complex of one sulfur vacancy and 2 fluorine atoms near the interface of amorphous HfO₂ on single-layer WS₂, distance to interface 1 = 1.5 Å, in 1L-WS₂; HSE06+D3(BJ) (remark: one site in one model; includes a wider rearrangement of the stack; involves a charge at which the stack's own anions bond to each other; this method missed its lab check); transition level above valence band of monolayer WS2 (+2/0) 0.35 eV